HSE06 predicts that an yttrium substitutional on hafnium complexed with the copper interstitial in m-hafnium oxide (remark: the host may rearrange around Y_Hf(+1)) has a complex binding energy (positive = bound) for Fermi level at the host's own trapped hole's level of 0.39 eV.

HSE06 gives the fluorine interstitial complexed with the fluorine interstitial in alpha-quartz silica in No. 154 (remark: the host may rearrange around F_i–F_i(0); F_i(+1) can rearrange into a lower defect; F_i can rearrange into a lower defect) a complex binding energy (positive = bound) for Fermi energy at the valence band edge of 0.46 eV.

HSE06 predicts that a carbon substitutional on oxygen complexed with a germanium substitutional on gallium in monoclinic gallium oxide has a complex binding energy (positive = bound) for Fermi energy at mid-gap of -0.30 eV, a complex binding energy (positive = bound) for Fermi energy at the conduction band edge of 1.70 eV and a complex binding energy (positive = bound) for neutral defects of 1.64 eV.

r2SCAN predicts that a boron substitutional on silicon complexed with the oxygen interstitial in 4H-silicon carbide (remark: B_Si–O_i can rearrange into a lower defect) has a complex binding energy (positive = bound) for B_Si^{-1} + O_i^{+1} -> (B_Si–O_i)^{0} of 1.82 eV and a complex binding energy (positive = bound) for B_Si^{-1} + O_i^{0} -> (B_Si–O_i)^{-1} of 1.13 eV.

r2SCAN predicts that a substitutional indium dopant complexed with the cobalt interstitial in diamond cubic silicon in No. 227 has a complex binding energy (positive = bound) for In_Si^{-1} + Co_i^{+1} -> (In_Si–Co_i)^{0} of 0.50 eV.

HSE06 predicts that a beryllium substitutional on gallium complexed with a beryllium substitutional on gallium in zinc-blende gallium arsenide in No. 216 has a complex binding energy (positive = bound) for Fermi energy at the valence band edge of -0.32 eV, a complex binding energy (positive = bound) for Fermi energy at mid-gap of -0.32 eV, a complex binding energy (positive = bound) for Fermi energy at the conduction band edge of -0.32 eV and a complex binding energy (positive = bound) for neutral defects of -0.32 eV.

r2SCAN predicts that a carbon substitutional on silicon complexed with a carbon substitutional on silicon in beta-silicon nitride has a complex binding energy (positive = bound) for C_Si^{0} + C_Si^{+1} -> (C_Si–C_Si)^{+1} of 0.72 eV, a complex binding energy (positive = bound) for C_Si^{0} + C_Si^{0} -> (C_Si–C_Si)^{0} of 0.04 eV and a complex binding energy (positive = bound) for C_Si^{-2} + C_Si^{0} -> (C_Si–C_Si)^{-2} of 1.99 eV.

HSE06 gives a gallium substitutional on tin complexed with a zinc substitutional on tin in rutile tin dioxide (remark: the host may rearrange around Ga_Sn–Zn_Sn(0)) a complex binding energy (positive = bound) for neutral defects of 1.39 eV.